Simulation summary

Q: What does rev-vdW-DF2 give for Fe_3 cluster on α-cristobalite SiO₂(101) with 4.9 single silanols per nm² (lowest-energy isomer identified, without surface reaction) (remark: the same calculation in r2SCAN+rVV10 missed its lab check; may include a change of the surface itself; rests on an intact structure that is metastable against reacting with the surface)?
A: The energy cost of splitting off one atom as an isolated adatom is 2.09 eV.

Task: estimate the rev-vdW-DF2 result for an adsorbed Re6 cluster on the basal plane of monolayer 1T-HfS₂ (lowest-energy isomer identified, without surface reaction) (remark: the same calculation in r2SCAN+rVV10 missed its lab check; a much lower form may have been missed; a larger cell may hold a lower, longer shape; rests on an intact structure that is metastable against reacting with the surface; the flat form isn't level).
Answer: energy cost of splitting off one atom as an isolated adatom 2.71 eV

Q: What does r2SCAN+rVV10 give for a supported Pd_3 cluster on θ-TaN(0001) terminated by a complete NH layer at the next N positions (lowest-energy isomer identified, without surface reaction) (remark: this method missed its lab check; rests on an intact structure that is metastable against reacting with the surface; the program warned about an electronic state; the slab's magnetism may be an artefact; an idealized termination)?
A: The energy cost of splitting off one atom as an isolated adatom is 1.47 eV.

Task: estimate the DFT-PBEsol result for a 3-atom Ni cluster on the β-Si₃N₄(101̄0) surface terminated by 4.5 NH₂ and 4.5 NH per nm² (lowest-energy isomer identified, without surface reaction) (remark: the same calculation in r2SCAN+rVV10 missed its lab check; may include a change of the surface itself; an atom lies within the surface; rests on an intact structure that is metastable against reacting with the surface; the flat form isn't level).
Answer: energy cost of splitting off one atom as an isolated adatom 1.78 eV